| formula | case | method | remark | energy of the molecule beside the bond before it reacts (relative to the free gas and the empty glass) [eV] |
|---|---|---|---|---|
| B/P co-doped amorphous silica (3 B and 2 P per 14 Si, Si₂₈B₆P₄O₇₅ supercell) | reaction B-O + HBr → B-Br + H-O of one molecule with one B-O bond, one typical scissile bond of 1.35 Å, first coordination shell of the attacked B: 3 O, of the leaving O: 1 B and 1 Si subtending 142° | r2SCAN+rVV10 | not checked against measurements; the glass is a bond-switching model | -0.08 |
| amorphous SnO2 | reaction Sn-O + NH3 → Sn-NH2 + H-O of one molecule with one Sn-O bond, at one 2.12 Å bond picked as typical, with the attacked Sn bonded to 6 O, and the leaving O to 4 Sn at angles of 95°, 100° and 117° to the bond | PBE0-D3(BJ) on r2SCAN+rVV10 geometries | not checked against measurements; a learned potential made the glass; other bonds change too; the search is unsure in glasses with a metal | 1.62 |
| La₂O₃ (amorphous) | reaction La-O + H2 → La-H + H-O of one molecule with one La-O bond, scission of a representative 2.41 Å bond, with 7 O around the attacked lanthanum and 3 La around the leaving oxygen, whose other bonds lie 104° and 122° from it | r2SCAN+rVV10 | not checked against measurements; a learned potential made the glass; other bonds change too; the search is unsure in glasses with a metal; includes a lasting rearrangement of the glass | 0.51 |
| amorphous GeS2 | reaction Ge-S + H2S → Ge-SH + H-S of one molecule with one Ge-S bond, at one 2.14 Å bond picked for a low transition state, with the attacked Ge bonded to 3 S, and the leaving S to 2 Ge at an angle of 100° to the bond | r2SCAN+rVV10 | not checked against measurements; a learned potential made the glass | -1.12 |
| amorphous GeO2 | reaction Ge-O + HBr → Ge-Br + H-O of one molecule with one Ge-O bond, at one 1.74 Å bond picked for a low product, with the attacked Ge bonded to 4 O, and the leaving O to 2 Ge at an angle of 136° to the bond | r2SCAN+rVV10 | not checked against measurements; a learned potential made the glass | -0.44 |
| amorphous SiBCN with 8 at.% H (Si₂₈B₂₄N₅₄C₈H₁₀ model) | reaction Si-N + CH3OH → Si-OCH3 + H-N of one molecule with one Si-N bond, at one 1.77 Å bond picked for a low transition state, with the attacked Si bonded to 3 N and 1 C, and the leaving N to 1 H, 1 B and 1 Si at angles of 108° and 146° to the bond | r2SCAN+rVV10 | not checked against measurements; the glass is a bond-switching model; other bonds change too; this glass's gap and easiest reactions may be those of defects | -0.32 |
| amorphous Zn2SiO4 | reaction Zn-O + H2 → Zn-H + H-O of one molecule with one Zn-O bond, at one 2.07 Å bond picked as typical, with the attacked Zn bonded to 5 O, and the leaving O to 1 Si and 3 Zn at angles of 96°, 117° and 121° to the bond | r2SCAN on r2SCAN+rVV10 geometries | not checked against measurements; a learned potential made the glass; the search is unsure in glasses with a metal | 0.91 |
| amorphous Zr2Al2O7 | reaction Al-O + H2 → Al-H + H-O of one molecule with one Al-O bond, at one 2.08 Å bond picked as typical, with the attacked Al bonded to 5 O, and the leaving O to 2 Al and 2 Zr at angles of 91°, 94° and 109° to the bond | r2SCAN+rVV10 | not checked against measurements; a learned potential made the glass; the search is unsure in glasses with a metal | 0.99 |
| amorphous SiC:H with a hydrogen content of 42 at.% (simulation cell Si₄₀C₄₄H₆₀) | reaction Si-C + HBr → Si-Br + H-C of one molecule with one Si-C bond, site picked for a low product: 1.89 Å bond, attacked Si coordinated by 4 C, leaving C coordinated by 1 H and 3 Si at 84°, 113°, 116° to the bond | rev-vdW-DF2 on r2SCAN+rVV10 geometries | not checked against measurements; the glass is a bond-switching model | 0.33 |
| amorphous SiO₂ with one OH group per six Si atoms (Si₃₆O₇₅H₆ model) | reaction Si-OH + CH3OH → Si-OCH3 + H2O of one molecule with one Si-OH bond, one typical bond, r(Si–O) = 1.61 Å, CN(attacked Si) = 4 O, CN(leaving O) = 1 H + 1 Si, θ at O = 122° relative to the bond | r2SCAN+rVV10 | not checked against measurements; the glass is a bond-switching model | -0.19 |
| amorphous LaAlO3 | reaction La-O + H2 → La-H + H-O of one molecule with one La-O bond, at one 2.22 Å bond picked for a low product, with the attacked La bonded to 6 O, and the leaving O to 3 La at angles of 118° and 127° to the bond | r2SCAN+rVV10 | not checked against measurements; a learned potential made the glass; the search is unsure in glasses with a metal | 0.06 |
| amorphous Hf2Si2O5N2 | reaction Si-O + HCl → Si-Cl + H-O of one molecule with one Si-O bond, at one 1.67 Å bond picked as typical, with the attacked Si bonded to 2 O and 2 N, and the leaving O to 2 Si at an angle of 129° to the bond | r2SCAN on r2SCAN+rVV10 geometries | not checked against measurements; a learned potential made the glass; other bonds change too; the search is unsure in glasses with a metal | 1.84 |